{"formula": "gas-phase reaction BMe2(NEtMe) → BMe2(NHMe) + C2H4", "xc": "transition-state theory on ωB97M(2)//PBE0-D3(BJ)", "remark": "not checked against measurements", "log10 of the HPL rate constant k∞ in s⁻¹ at 200 °C": -25.0, "log10 of the HPL rate constant k∞ in s⁻¹ at 300 °C": -18.2, "log10 of the HPL rate constant k∞ in s⁻¹ at 400 °C": -13.5}
{"formula": "amorphous In-Ga-Zn oxide (In:Ga:Zn = 3:2:1)", "case": "H on metal at an O vacancy holding one H (charge +1)", "xc": "HSE06 on r2SCAN geometries", "remark": "such values missed their lab check, which had only other elements; a learned potential made the glass; some sites include a lasting rearrangement of the glass", "mean magnitude of the ²H quadrupolar coupling constant C_Q over 6 sites [MHz]": 0.049, "minimum magnitude of the ²H quadrupolar coupling constant C_Q over 6 sites [MHz]": 0.032, "²H C_Q magnitude (max. of 6 sites) [MHz]": 0.071, "1σ width of the distribution of ²H quadrupolar coupling (C_Q) magnitudes over 6 sites [MHz]": 0.017}
{"formula": "hexagonal BN", "case": "Sn-on-B substitution", "xc": "HSE06", "remark": "this method missed its lab check", "upper limit of the stable charge-state range [e]": 1, "lowest stable charge state q [e]": -1}
{"formula": "rocksalt AlN co-doped with 4.17% Mg on the cation sublattice and 4.17% O on the anion sublattice", "case": "0 GPa, Al46Mg2N46O2 quasirandom supercell, single configuration", "xc": "r2SCAN+rVV10", "average QTAIM atomic charge of Al [e]": 2.54, "average QTAIM atomic charge of Mg [e]": 1.72, "average QTAIM atomic charge of O [e]": -1.80, "average QTAIM atomic charge of N [e]": -2.54}
{"formula": "I-covered Al(110) at a coverage of 8.9 I atoms/nm², starting from the clean surface", "case": "removal of one surface atom as AlI2(g), surface area of 0.90 nm² per cell", "xc": "RPBE//r2SCAN+rVV10", "remark": "not checked against measurements; a rebuilt layer, which a real surface needn't reach; an upper bound", "energy of removal at the most favourable site found, using surface ligands where any are needed [eV]": 1.38}
{"formula": "pristine Ru(0001)", "case": "tetrakis(dimethylamido)hafnium adsorbed on a full inhibitor layer of 1,2,4-triazole (bound by triazole → C2H3N3*; 3.8 per nm²), less one molecule per cell,, 1.57 nm² surface unit cell, gas-phase pressure of 10 Pa", "xc": "transition-state theory on optB88-vdW//r2SCAN+rVV10", "remark": "not checked against measurements; it binds more strongly between the inhibitors; with estimated vibrations", "log10 θeq of the intact molecule at 250 °C, neglecting reactions": -5.0}
{"formula": "breaking of the Si-O bond in a cluster model of SiO2, Si(OH)3-OSiH3, on reaction with F⁻ in the aqueous phase", "case": "1 M etchant, 4 more waters treated explicitly, associative channel", "xc": "ωB97M-V/SMD//B3LYP-D4", "remark": "this method missed its lab check", "ΔG(separated reactants → reactant complex) at 25 °C [kJ/mol]": 7.6, "first transition-state free energy referenced to the reactants at infinite separation (silicon–fluorine bond formation, 25 °C) [kJ/mol]": 34.3, "relative Gibbs energy of the intermediate adduct (25 °C, separated reactants taken as zero) [kJ/mol]": 19.4, "ΔG‡(TS2) with respect to the separated reactants for Si–O bond scission at 25 °C [kJ/mol]": 55.7, "Gibbs energy ΔG of the post-reactive complex relative to the reactants at infinite separation (25 °C) [kJ/mol]": 25.2}
{"formula": "o-HfO2", "sg": "Pca2_1", "case": "Ta-on-Hf substitution, net magnetization 1 μB (q = 0), 2 μB (q = -1)", "xc": "HISS", "remark": "such barriers missed their lab check, and real ones can be far lower", "classical barrier to electron trapping by the defect in charge state 0, from configuration-coordinate curves [eV]": 0.02, "Marcus activation energy for electron capture by the defect in charge state 0 [eV]": 0.01}